DFT results

compound	symmetry	functional	remark	energy of mixing from BaSrSnGe and BaSrPbGe in the Amm2 structure [meV/atom]
Ba₃Sr₃Sn₂PbGe₃	C2, #5	AM05	doubtful: it includes the strain energy of another functional's geometry	0.227